Simulation summary

According to band alignment (HSE06, as a correction to r²SCAN+rVV10), the (111) surface of Li6MgTe4 (#227) has a HSE06 limiting barrier height for carriers from InP of -0.46 eV, a HSE06 hole injection barrier from InP at the lowest-energy surface of -0.46 eV and a HSE06 conduction band offset relative to InP for the most stable surface of 2.33 eV. According to band alignment (HSE06, as a correction to r²SCAN+rVV10), the (0001) surface of HgGa2Se2 (R-3m) has a HSE06 limiting barrier height for carriers from InP of 0.06 eV, a HSE06 hole injection barrier from InP at the lowest-energy surface of 0.06 eV and a HSE06 conduction band offset relative to InP for the most stable surface of 0.22 eV. At the band alignment (HSE06, as a correction to r²SCAN+rVV10) level, the (101) surface of KLi2NbS4 (#121) (against: InP) shows a HSE06 limiting barrier height for carriers from InP of 0.05 eV.